DFT-HSE06 gives Cu3AsSe4 in #7 (remark: doubtful: it includes the strain energy of another functional's geometry) an energy difference ΔE with respect to the I-42m ordered configuration of 109.4 meV atom⁻¹.
r2SCAN+rVV10 gives FeCoPt4Ni4 in #99 an electronic DOS in a window of about ±0.2 eV centered on the Fermi energy of 0.838 states/eV per atom, a spin polarization ratio near the Fermi energy of -62.06 % and a max. atomic spin moment m_s of 3.180 Bohr magnetons.
EAM (force field) predicts that Ni2AgAl4 in #160 (remark: doubtful: it relaxed to a cell whose proportions differ from the given one's by over 8%) has an average volume per atom of 15.3 A^3/atom.
GLLB-SC predicts that MgBeGe2P4 in I-4 (on the lattice of MgBeSi2P4) has a theoretical E_g^dir of 2.026 eV.
CHGNet 0.3.0 (machine-learned potential) gives Ni7PtSn8 in #164 (uniaxial [1-100] strain of -2.25%) an average volume per atom of 17.9 A^3/atom.
PBEsol+D3(BJ) predicts that Kr in Im-3m has an average volume per atom of 46.8 A^3/atom.
DFT-HSE06 predicts that MnIrPt6 in I4/mmm (remark: doubtful: it includes the strain energy of another functional's geometry) has an E_form of -0.29 eV/atom.
EAM (force field) predicts that Ta3W13 in #38 has an average volume per atom of 16.2 A^3/atom.